DFT results

The Si-F pair (Si on Al's site and F off-centre on a vacant Al site) in Al (Fm-3m) (108-site supercell, 3.27 Å apart, on lattice sites 3.99 Å apart, sharing 2 host neighbours, F beside 3 Al) was studied in r2SCAN, where its d_min(F-Al) equals 1.93 Å and its F off-site displacement equals 1.56 Å.